Ti$_{2}$WMn$_{3}$ (P4/mmm, #123) by GGA-PBEsol → lowest ω$_{opt}$(Γ) (< 0 if imaginary) 100.2 cm^-1
Nb$_{2}$In (I4/mmm, #139) by PET-OMAD-S (machine-learned potential) → lowest ω$_{opt}$(Γ) (< 0 if imaginary) 149.6 cm^-1
caesium tetrafluoroargentate(III) (CsAgF$_{4}$) (P4/mmm, #123) by SevenNet-0 (machine-learned potential) → lowest ω$_{opt}$(Γ) (< 0 if imaginary) 23.10 cm^-1
C$_{8}$H$_{9}$N$_{3}$O$_{2}$Se$_{2}$ (P-1, #2) by DFT-LDA → lowest ω$_{opt}$(Γ) (< 0 if imaginary) 33.40 cm^-1
Mn$_{6}$ZnSn (P-6m2, #187) by PET-OMat-S (machine-learned potential) (remark: not the ground state) → lowest ω$_{opt}$(Γ) (< 0 if imaginary) 94.46 cm^-1
TaNb4Mo5 (P4/mmm) by PET-OMat-S (machine-learned potential) → lowest ω$_{opt}$(Γ) (< 0 if imaginary) 40.24 cm^-1
K$_{2}$CdGe (Cmcm, #63) by DFT-LDA → lowest ω$_{opt}$(Γ) (< 0 if imaginary) 55.64 cm^-1
Ta$_{2}$RhNi$_{8}$ (C2/m, #12) by MACE-MPA-0 (machine-learned potential) → lowest ω$_{opt}$(Γ) (< 0 if imaginary) 99.66 cm^-1
NbIr$_{2}$ (P6/mmm, #191) by MACE-MPA-0 (machine-learned potential) → lowest ω$_{opt}$(Γ) (< 0 if imaginary) 99.19 cm^-1
MgLi$_{3}$ (Pm-3m, #221), with the lattice vectors of MgGa$_{3}$ by GGA-PBEsol → lowest ω$_{opt}$(Γ) (< 0 if imaginary) 236.9 cm^-1
Mg$_{2}$SnZnO$_{4}$ (P2/m, #10) by GGA-PBEsol → lowest ω$_{opt}$(Γ) (< 0 if imaginary) -54.57 cm^-1
La$_{4}$ScSbSe$_{2}$ (P2/m, #10) by r²SCAN → lowest ω$_{opt}$(Γ) (< 0 if imaginary) -98.32 cm^-1
C3H20N4O10 (Fmm2) by rVV10 → lowest ω$_{opt}$(Γ) (< 0 if imaginary) 62.98 cm^-1
Cs$_{2}$SiH$_{6}$ (Fm-3m, #225) by GGA-PBEsol → lowest ω$_{opt}$(Γ) (< 0 if imaginary) 72.00 cm^-1, ε$_{∞}$ (isotropic average) 3.339, directionally averaged long-wavelength refractive index 1.827, Δn (n$_{e}$ − n$_{o}$) 0.000
MoRh$_{8}$ (I4/mmm, #139) by PET-OMAD-S (machine-learned potential) → lowest ω$_{opt}$(Γ) (< 0 if imaginary) 141.7 cm^-1
Ag2SrO2 (P-3m1) by MACE-MPA-0 (machine-learned potential) → lowest ω$_{opt}$(Γ) (< 0 if imaginary) 73.76 cm^-1
Ca$_{2}$Ni$_{2}$Cu (Immm, #71) by r²SCAN → lowest ω$_{opt}$(Γ) (< 0 if imaginary) 116.0 cm^-1
Ca$_{2}$Pd$_{2}$Ag (C2/c, #15) by MACE-MPA-0 (machine-learned potential) → lowest ω$_{opt}$(Γ) (< 0 if imaginary) 53.80 cm^-1
Ti$_{2}$Cr$_{2}$N$_{3}$ (I4/mmm, #139) by PET-OMat-S (machine-learned potential) → lowest ω$_{opt}$(Γ) (< 0 if imaginary) 98.02 cm^-1
CdHgZn3Te5 (R3m) by MACE-MPA-0 (machine-learned potential) → lowest ω$_{opt}$(Γ) (< 0 if imaginary) 20.02 cm^-1
In5As2Sb3 (R-3m) by PET-OMAD-S (machine-learned potential) → lowest ω$_{opt}$(Γ) (< 0 if imaginary) 37.27 cm^-1
Co$_{2}$CuAl$_{4}$ (R-3m, #166) by GGA-PBEsol → lowest ω$_{opt}$(Γ) (< 0 if imaginary) 133.7 cm^-1
ZrCo$_{2}$NiSi$_{5}$ (P3m1, #156) by MACE-MPA-0 (machine-learned potential) → lowest ω$_{opt}$(Γ) (< 0 if imaginary) 73.77 cm^-1
tetragonal calcium titanium trioxide perovskite, under uniaxial strain of -0.75% in the [110] direction by rigid-ion Morse (force field) → lowest ω$_{opt}$(Γ) (< 0 if imaginary) -93.52 cm^-1
Ca$_{2}$ZrTaO$_{6}$ (Fm-3m, #225) by SevenNet-l3i5 (machine-learned potential) → lowest ω$_{opt}$(Γ) (< 0 if imaginary) -206.5 cm^-1
LaRuGa$_{3}$ (I4mm, #107) by PET-OMat-S (machine-learned potential) → lowest ω$_{opt}$(Γ) (< 0 if imaginary) 45.00 cm^-1
TaMo$_{2}$C$_{2}$ (R-3m, #166) by GGA-PBEsol → lowest ω$_{opt}$(Γ) (< 0 if imaginary) 115.2 cm^-1
La2FeIr4Ge3 (P-4m2) by GGA-PBEsol (remark: not the ground state) → lowest ω$_{opt}$(Γ) (< 0 if imaginary) 61.81 cm^-1
LiHg$_{2}$TlTe$_{4}$ (I-42m, #121) by SevenNet-0+D3(BJ) (machine-learned potential) → lowest ω$_{opt}$(Γ) (< 0 if imaginary) 12.68 cm^-1
Fe9Co2Ni (P4/mmm) by DFT-LDA → lowest ω$_{opt}$(Γ) (< 0 if imaginary) 153.1 cm^-1
Ir$_{2}$PbGa$_{2}$ (P6$_{3}$/mmc, #194) by HSE → lowest ω$_{opt}$(Γ) (< 0 if imaginary) 56.18 cm^-1
Pt3Ni4Cu (I4/mmm) by EAM (force field) → lowest ω$_{opt}$(Γ) (< 0 if imaginary) 83.47 cm^-1